Calculated properties

| formula | system | theory | remark | adsorption energy before reaction (negative if bound) [eV] | reaction energy (from the separated reactants to the separated products) [eV] | reaction energy (from the separated reactants to the adsorbed products, before desorption) [eV] | desorption energy of the gaseous product [eV] |
|---|---|---|---|---|---|---|---|
| α-cristobalite SiO2(101) with 4.9 single silanols per nm² | reaction O-Si(NMe2)3* + NH3 → O-Si(NH2)(NMe2)2* + HNMe2 (co-reactant's ligand exchange; following O-H* + Si(NMe2)4 → O-Si(NMe2)3* + HNMe2; the grafted Si is bonded to one O of the surface), 1.63 nm² cell | HSE06-D3(BJ)//r2SCAN+rVV10 with a ωB97M-V cluster correction | not checked against measurements | -0.60 | -0.01 | -0.54 | 0.53 |